Simulation summary

PBEsol+DMFT run on Rb2MoCl4Br2 in I4/mmm finished: largest lasting moment of a d shell in the paramagnet = 1.860 μB, largest instantaneous moment of a d shell = 2.275 μB